## rhombohedral ZnCd₂CaTe₄ (R3m)
DFT (LDA) results
theoretical E_g: 0.8 eV

## orthorhombic GaTa₃C (Cmcm)
DFT (r2SCAN) results
remark: without LO-TO splitting
maximum zone-center phonon frequency (no LO-TO splitting): 718 cm⁻¹

## orthorhombic Ta₄Ni₂S₇O₅ (Amm2)
HSE12 results
net magnetization: 0.1 μB per atom

## rhombohedral NbSc₂LiO₆ (R3), +4.5% isotropic strain within the (0001) plane
DFT (LDA) results
E(ε) − E(0): 42.66 meV atom⁻¹
mean biaxial stress (tension positive): 13.17 GPa

## tetragonal CoNbSi (P4/nmm)
rMS-RPBEl results
E_f: -0.7 eV atom⁻¹

## trigonal PtKO₆I (P312), +0.75% isotropic strain within the (112̄0) plane
DFT (r2SCAN) results
remark: without LO-TO splitting
maximum zone-center phonon frequency (no LO-TO splitting): 666 cm⁻¹

## trigonal Ru₂BaO₆ (P3̄1m), keeping the CaRu₂O₆ lattice
HISS results
theoretical E_g: 0.0 eV

## orthorhombic AlGaB₂As₄ (Amm2)
DFT (LDA) results
volume per atom: 18 A^3/atom

## HfMoGa (Imma)
DFT-PBEsol results
remark: without LO-TO splitting
maximum zone-center phonon frequency (no LO-TO splitting): 348 cm⁻¹

## cubic InFe (Pm3̄m)
SCAN results
near-Fermi-level density of states (DOS, window half-width ≈ 0.2 eV): 0.988 states/eV per atom
average band velocity magnitude at E_F: 3.580 10⁵ m/s
degree of spin polarisation around E_F: -80.17 %
max. atomic spin moment m_s: 2.617 Bohr magnetons

## tetragonal ordered GaAs₀.₈₇₅Sb₀.₁₂₅ (P4̄m2)
DFT-PBEsol results
lowest optical phonon frequency at Γ (imaginary shown as negative): 61.42 cm⁻¹
direction-averaged lattice contribution to the thermal conductivity at 300 K: 22.61 W m⁻¹ K⁻¹
κ_L (⊥ c, 300 K): 22.50 W m⁻¹ K⁻¹
lattice thermal conductivity in the c direction at 300 K: 22.84 W m⁻¹ K⁻¹
average lattice thermal conductivity of the isotopically pure crystal at 300 K: 22.93 W m⁻¹ K⁻¹

## GaAl4P5 (I-4)
DFT (r2SCAN) results
lowest optical phonon frequency at Γ (imaginary shown as negative): 144.2 cm⁻¹
direction-averaged lattice contribution to the thermal conductivity at 300 K: 44.13 W m⁻¹ K⁻¹
κ_L (⊥ c, 300 K): 44.48 W m⁻¹ K⁻¹
lattice thermal conductivity in the c direction at 300 K: 43.43 W m⁻¹ K⁻¹
average lattice thermal conductivity of the isotopically pure crystal at 300 K: 45.14 W m⁻¹ K⁻¹